{"compound": "Ba2LaNbO6", "space_group": "C2/m", "method": "WC", "remark": "doubtful: it includes the strain energy of another functional's geometry", "formation energy per atom [eV atom⁻¹]": -3.19}
{"compound": "rhombohedral AlGaO₃", "space_group": "R3m", "system": "2D slab, 1 layer", "method": "r2SCAN+D3(BJ)", "remark": "doubtful: it includes the strain energy of another functional's geometry", "formation energy per atom [eV atom⁻¹]": -2.51}
{"compound": "L12 Ir₃Nb", "method": "RPBE", "remark": "doubtful: it includes the strain energy of another functional's geometry", "formation energy per atom [eV atom⁻¹]": -0.62}
{"compound": "monoclinic W₄Ti", "space_group": "C2/m", "method": "DFT-PBE", "formation energy per atom [eV atom⁻¹]": -0.06}
{"compound": "cubic SrCl₂", "method": "DFT-PBE", "formation energy per atom [eV atom⁻¹]": -2.57, "lab value": "formation enthalpy = -828.9 kJ/mol (cubic, 298 K)"}
{"compound": "tetragonal Bi₃Sr₂Rb₅", "space_group": "I4/mmm", "method": "PET-OMAD-S (machine-learned potential)", "formation energy per atom [eV atom⁻¹]": -0.53}
{"compound": "Hf2CN", "space_group": "P4/mmm", "method": "PET-OMAD-S (machine-learned potential)", "formation energy per atom [eV atom⁻¹]": -1.55}
{"compound": "Hg4TeSO8", "space_group": "P2", "method": "r2SCAN+D3(BJ)", "formation energy per atom [eV atom⁻¹]": -0.88}
{"compound": "tetragonal Ca₆As₂I₃Br₃", "space_group": "P4̄m2", "method": "SevenNet-l3i5 (machine-learned potential)", "formation energy per atom [eV atom⁻¹]": -1.66}
{"compound": "Al2SeS", "space_group": "P3m1", "system": "sheet, 1 layer", "method": "r2SCAN+D3(BJ)", "remark": "doubtful: it includes the strain energy of another functional's geometry", "formation energy per atom [eV atom⁻¹]": -0.88}
{"compound": "hexagonal WSiC₂", "space_group": "P6₃mc", "method": "DFT-PBEsol", "formation energy per atom [eV atom⁻¹]": 0.29}
{"compound": "tetragonal TiZrSn₂O₆", "space_group": "P4mm", "method": "DFT (LDA)", "remark": "doubtful: it includes the strain energy of another functional's geometry", "formation energy per atom [eV atom⁻¹]": -2.67}
{"compound": "rhombohedral Sn₄As₃", "space_group": "R3̄m", "method": "DFT-PBE", "formation energy per atom [eV atom⁻¹]": -0.05}
{"compound": "hexagonal ordered Ta₀.₅Nb₀.₅S₂", "space_group": "P6₃/mmc", "method": "DFT (LDA)", "formation energy per atom [eV atom⁻¹]": -1.22}
{"compound": "rhombohedral AlAuLi₂As₂", "space_group": "R3m", "method": "DFT-PBEsol", "formation energy per atom [eV atom⁻¹]": -0.44}
{"compound": "ScInO3", "space_group": "R3c", "method": "MACE-MPA-0+D3(BJ) (machine-learned potential)", "formation energy per atom [eV atom⁻¹]": -2.76}
{"compound": "orthorhombic Si₃CSn₂", "space_group": "Imm2", "method": "vdW-DF-cx", "remark": "doubtful: it includes the strain energy of another functional's geometry", "formation energy per atom [eV atom⁻¹]": 0.45}
{"compound": "monoclinic ReMoS₄", "space_group": "Pm", "system": "2D slab, 1 layer", "method": "PBE+D3(BJ)", "formation energy per atom [eV atom⁻¹]": -0.60}
{"compound": "rhombohedral Al₂GaYO₆", "space_group": "R32", "method": "SevenNet-0 (machine-learned potential)", "formation energy per atom [eV atom⁻¹]": -2.72}
{"compound": "rhombohedral Ga₂InScO₆", "space_group": "R3", "method": "DFT-PBE", "formation energy per atom [eV atom⁻¹]": -2.15}
{"compound": "tetragonal PdSi", "space_group": "P4/nmm", "method": "DFT (LDA)", "remark": "doubtful: it includes the strain energy of another functional's geometry", "formation energy per atom [eV atom⁻¹]": -0.56, "lab value": "PdSi (Pnma): formation enthalpy = -57.8 kJ/mol"}
{"compound": "orthorhombic SnLiNO", "space_group": "Pca2₁", "method": "DFT-PBE", "remark": "doubtful: it includes the strain energy of another functional's geometry", "formation energy per atom [eV atom⁻¹]": -0.90}
{"compound": "rhombohedral ordered Sn₀.₅Ge₀.₅", "space_group": "R3̄m", "method": "DFT-PBEsol", "remark": "doubtful: it includes the strain energy of another functional's geometry", "formation energy per atom [eV atom⁻¹]": 0.03}
{"compound": "monoclinic InSc₂N₃", "space_group": "C2/m", "method": "DFT-PBE", "remark": "doubtful: it includes the strain energy of another functional's geometry", "formation energy per atom [eV atom⁻¹]": -1.32}